Computed values

| crystal | symmetry | functional | formation energy [eV/atom] | experimental value |
|---|---|---|---|---|
| Ir2Cu3 | P4/nmm | DFT (r2SCAN) | 0.04 | - |
| PdCd2O4 | P4122 | DFT (r2SCAN) | -0.95 | - |
| V2Nb4CrSiO20 | Pm | r2SCAN+rVV10 | -2.65 | - |
| CsC8Te | P-1 | r2SCAN+rVV10 | -0.18 | - |
| wadeite-type K2Si4O9 | - | DFT (r2SCAN) | -2.86 | K2Si4O9 (phase not stated): formation enthalpy = -4315.8 kJ/mol, or -2.982 eV/atom (298 K) |
| Cu3PaSe4 | P-43m | DFT (r2SCAN) | -0.51 | - |
| TaRhO4 | P2/c | HSEsol | -2.16 | - |
| SnGe3Te4 | R3m | HSEsol | -0.10 | - |
| Li2Ca11Mg21Pd2O36 | Cm | PBE0 | -2.60 | - |
| V2CH2 | C2/m | DFT (r2SCAN) | -0.29 | - |
| KPd5 | P6/mmm | DFT (r2SCAN) | 0.05 | - |
| SnCaF6 | Fm-3m | DFT (r2SCAN) | -3.32 | - |